Within r2SCAN+D3(BJ)-ATM, Rh3Cu7(110) (space group C2/m) (7.0 Å film) is found to have a work function of 4.72 eV.

Se replacing S (site 3 of 4) in TaNb2WS8 (space group P-6m2) (1 in 32) was studied in r2SCAN+D3(BJ), where its lattice constant c equals 24.61 Å.

NaCuBrI(11-20) (space group P3m1) (10.8 Å film) was studied in HSE06, where its electron affinity equals 2.31 eV.

FePd2SeS (space group Ima2) was studied in PBEsol+DMFT, where its largest lasting moment of a d shell in the paramagnet equals 0.490 μB, its largest instantaneous moment of a d shell equals 1.843 μB and its mass enhancement of the quasiparticles equals 1.521.

Within r2SCAN+SOC, AgAl(100) (space group P4/mmm) (10.0 Å film) (remark: doubtful) is found to have a density of states within about 0.2 eV of the Fermi level of 0.306 states/eV per atom.

NpAsS(100) (space group P4/nmm) (5.7 Å film) was studied in optB86b-vdW+SOC, where its work function equals 4.09 eV.

Rb replacing Cs in Cs2CaF4 (space group I4/mmm) (1 in 10) was studied in HSE06 (remark: doubtful: it includes the strain energy of another functional's geometry), where its substitution energy equals 0.06 eV.

Within HSE06, a neutral O vacancy (site 1 of 4) in LaNbO4 (space group P21) (24-atom cell, from the pure elements) is found to have a formation energy of 5.70 eV.

A sheet of Al2Si2P3Br3 (space group P31m) (3 layers) was studied in HSE06+D3, where its calculated band gap equals 2.78 eV.

Within HSE06, FrK2NbO4(100) (space group I-42m) (13.0 Å film) is found to have a calculated smallest direct gap of 4.356 eV.

The (010) surface of Tl3SeF (space group P21/m) (8.4 Å film) was studied in HSE06 (remark: doubtful: it includes the strain energy of another functional's geometry), where its surface energy equals 0.07 J/m².

Within PBEsol+D3, In replacing Cd in ordered Mg0.5Cd0.5I2 (space group R-3m) (1 in 4) (remark: doubtful: the moment doesn't fit the electron count, so bands are partly filled on this k-mesh) is found to have a calculated widest gap near the Fermi level of 0.997 eV and a calculated gap between filled and empty levels of 0.000 eV.